Q: What does PBE+rVV10L give for the lutetium scandium aluminum oxide Lu$_{2}$ScAlO$_{6}$ [I4/m, no. 87] (remark: doubtful: it includes the strain energy of another functional's geometry)?
A: The formation energy per atom is -3.3 eV per atom.

Task: estimate the PBEsol result for the yttrium indium gallium arsenide YInGaAs$_{3}$ [C2/m, no. 12].
Answer: computed VBM–CBM gap 0.0 eV

Task: estimate the HSE06 result for Cu$_{2}$O$_{10}$Se$_{2}$Tl [C2/m, no. 12] (-1.5% (001) biaxial strain).
Answer: largest local spin magnetic moment μ$_{spin}$ 0.415 μ_B

Task: estimate the rVV10 result for Cu2CdSnO4 [P4mm].
Answer: lattice parameter a 3.876 Å, c-axis lattice parameter 7.745 Å, density 6.025 g/cm³ and mean distance to the closest neighbouring atom 2.045 Å

Q: What does PBEsol give for Ge$_{3}$N$_{8}$Si$_{3}$ [Pm, no. 6] (-1.5% (100) biaxial strain)?
A: The lattice parameter a is 7.858 Å, the cell parameter along the b axis is 2.948 Å, the c-axis lattice parameter is 7.726 Å, the density is 4.397 g/cm³, the mean distance to the closest neighbouring atom is 1.753 Å and the minimum distance from N to its nearest neighbors is 1.722 Å.

Q: What does PBEsol give for VMoSi4 [F222] (on the lattice of TiMoSi4)?
A: The density of electronic states g(E) within roughly 0.2 eV on either side of the Fermi level is 0.573 states/eV per atom.

Task: estimate the SevenNet-0+D3(BJ) (machine-learned potential) result for Al$_{3}$As$_{2}$GaPSb [Amm2, no. 38] (+1.2% (001) biaxial strain).
Answer: E$_{strain}$ 1.768 meV/atom and mean biaxial stress (tension positive) 1.017 GPa

Q: What does PBE give for Hf2ZrTiO8 [I-42m] (+2% biaxial strain in the (001) plane)?
A: The E$_{strain}$ is 13.05 meV/atom and the mean biaxial stress (tension positive) is 9.416 GPa.